First-principles data

Ba3YbB8S16 (space group #89) by r²SCAN => magnetic moment 0.00 μB per atom
Bi4Po3 (space group #166) by r²SCAN with spin-orbit coupling => E_inv (r2SCAN, negative for inverted bands) -0.31 eV
RbGeBr3 (space group #160), start: r²SCAN by GW (G0W0 from r²SCAN) => calculated VBM–CBM gap 1.85 eV; vs experiment: RbGeBr3 (perovskite): band gap 2.74 eV
KBaTeBr (space group R3m) by r²SCAN => density ρ 3.85 g cm⁻³, formation energy ΔEcp relative to the most competing phases 82 meV atom⁻¹